First-principles data

| Formula | Space group | Case | Theory | Remark | Result | lab value |
|---|---|---|---|---|---|---|
| trigonal Ga$_2$InLuO$_6$ | P$\bar{3}$m1, No. 164 | - | PBE | - | directional harmonic mean hole mass ⟨1/m$_h$*⟩⁻¹ 2.557 m₀; G$_{VRH}$ 73.88 GPa; Young's modulus (Voigt–Reuss–Hill average) 193.1 GPa; elastic modulus C$_{11}$ 252.2 GPa; elastic modulus C$_{12}$ 122.2 GPa; elastic modulus C$_{13}$ 126.7 GPa | - |
| Ge3SiO8 | C2 | +2% uniaxial strain along [100] | PBE | doubtful | directional harmonic mean hole mass ⟨1/m$_h$*⟩⁻¹ 2.916 m₀ | - |
| ZrSi5C6 | P31m | - | PBE | - | directional harmonic mean hole mass ⟨1/m$_h$*⟩⁻¹ 1.100 m₀; G$_{VRH}$ 124.7 GPa; Young's modulus (Voigt–Reuss–Hill average) 308.9 GPa; elastic modulus C$_{11}$ 373.7 GPa; elastic modulus C$_{12}$ 136.6 GPa | - |
| monoclinic ordered Ge$_{0.5}$Si$_{0.5}$O$_2$ | P2$_1$, No. 4 | at 8 GPa | LDA | doubtful | directional harmonic mean hole mass ⟨1/m$_h$*⟩⁻¹ 3.765 m₀ | - |
| alpha-SnSe | - | +2.4% biaxial strain in the (100) plane | GLLB-SC | - | directional harmonic mean hole mass ⟨1/m$_h$*⟩⁻¹ 0.344 m₀ | unstrained SnSe (orthorhombic, distorted NaCl, Pnma): hole mass 0.15 m_e |
| orthorhombic ordered PbZr$_{0.5}$Ti$_{0.5}$O$_3$ | Amm2, No. 38 | - | PBEsol | - | directional harmonic mean hole mass ⟨1/m$_h$*⟩⁻¹ 0.511 m₀ | - |
| GeSi2O6 | C2 | +1% biaxial strain in the (100) plane | PBE | doubtful | directional harmonic mean hole mass ⟨1/m$_h$*⟩⁻¹ 3.614 m₀ | - |
| cubic ordered Ba$_{0.5}$Sr$_{0.5}$ZrO$_3$ | Fm$\bar{3}$m, No. 225 | - | vdW-DF | - | directional harmonic mean hole mass ⟨1/m$_h$*⟩⁻¹ 1.252 m₀ | - |
| monoclinic ordered Ga$_{0.375}$Al$_{0.625}$N | Cm, No. 8 | -1% biaxial strain in the (001) plane | PBEsol | - | directional harmonic mean hole mass ⟨1/m$_h$*⟩⁻¹ 0.636 m₀; strain energy 2.742 meV/atom; average in-plane stress (tensile positive) -3.981 GPa | - |
| TiSiC2 | P3m1 | -1% biaxial strain in the (11-20) plane | PBEsol | - | directional harmonic mean hole mass ⟨1/m$_h$*⟩⁻¹ 0.603 m₀; strain energy 3.005 meV/atom; average in-plane stress (tensile positive) -3.706 GPa | - |
| hexagonal AlInO$_3$ | P6$_3$/mmc, No. 194 | - | r2SCAN | - | directional harmonic mean hole mass ⟨1/m$_h$*⟩⁻¹ 1.485 m₀ | - |
| monoclinic In$_3$ScO$_6$ | Cm, No. 8 | - | PBE | - | directional harmonic mean hole mass ⟨1/m$_h$*⟩⁻¹ 2.323 m₀ | - |
| anatase TiO2 | I41/amd | -3% biaxial strain in the (100) plane, other dimensions held | r2SCAN | - | directional harmonic mean hole mass ⟨1/m$_h$*⟩⁻¹ 1.422 m₀; strain energy 30.84 meV/atom; average in-plane stress (tensile positive) -15.57 GPa | unstrained TiO2 (anatase, I41/amd): hole mass 0.8 m_e (298 K) |
| Ge3Si3N8 | Pm | +2.4% biaxial strain in the (100) plane | PBE+D3(BJ) | - | directional harmonic mean hole mass ⟨1/m$_h$*⟩⁻¹ 1.125 m₀ | - |
| orthorhombic ordered Hf$_{0.5}$Zr$_{0.5}$O$_2$ | Pmmn, No. 59 | +2% biaxial strain in the (001) plane, other dimensions held | GLLB-SC | doubtful | directional harmonic mean hole mass ⟨1/m$_h$*⟩⁻¹ 1.273 m₀ | - |
| trigonal ordered Ge$_{0.25}$Si$_{0.75}$O$_2$ | P3, No. 143 | -0.8% uniaxial strain along [0001] | PBE+D3(BJ) | - | directional harmonic mean hole mass ⟨1/m$_h$*⟩⁻¹ 1.924 m₀ | - |
| tetragonal ordered SrZr$_{0.5}$Hf$_{0.5}$O$_3$ | P4/mmm, No. 123 | - | PBE | doubtful | directional harmonic mean hole mass ⟨1/m$_h$*⟩⁻¹ 1.274 m₀ | - |
| MoSeTe | P-6m2 | - | MS2 | - | directional harmonic mean hole mass ⟨1/m$_h$*⟩⁻¹ 0.760 m₀ | - |
| orthorhombic ordered In$_{0.5}$Al$_{0.5}$P$_{0.5}$As$_{0.5}$ | Pmm2, No. 25 | +2% uniaxial strain along [100], other dimensions held | PBEsol | - | directional harmonic mean hole mass ⟨1/m$_h$*⟩⁻¹ 0.168 m₀; strain energy 3.589 meV/atom; uniaxial stress σ (positive in tension) 2.388 GPa | - |
| triclinic ordered LiAlSi$_{0.5}$Ge$_{1.5}$O$_6$ | P1, No. 1 | - | revTPSS | - | directional harmonic mean hole mass ⟨1/m$_h$*⟩⁻¹ 2.381 m₀ | - |
| tetragonal MnKRbF$_4$ | I4mm, No. 107 | +3% biaxial strain in the (100) plane | PBE | - | directional harmonic mean hole mass ⟨1/m$_h$*⟩⁻¹ 1.314 m₀; highest spin moment of any atom 4.465 μ_B; strain energy 6.245 meV/atom; average in-plane stress (tensile positive) 1.960 GPa | - |
| orthorhombic ordered MoS$_{0.5}$Se$_{1.5}$ | Pmn2$_1$, No. 31 | -0.8% biaxial strain in the (001) plane | rev-vdW-DF2 | - | directional harmonic mean hole mass ⟨1/m$_h$*⟩⁻¹ 1.018 m₀; strain energy 1.946 meV/atom; average in-plane stress (tensile positive) -1.848 GPa | - |
| monoclinic FeC$_2$N$_2$Te$_2$ | C2/m, No. 12 | - | r2SCAN+rVV10 | - | directional harmonic mean hole mass ⟨1/m$_h$*⟩⁻¹ 2.070 m₀ | - |
| calcite LuBO3 | R-3c | +1% biaxial strain in the (0001) plane | r2SCAN | - | directional harmonic mean hole mass ⟨1/m$_h$*⟩⁻¹ 1.345 m₀; strain energy 1.680 meV/atom; average in-plane stress (tensile positive) 2.865 GPa | - |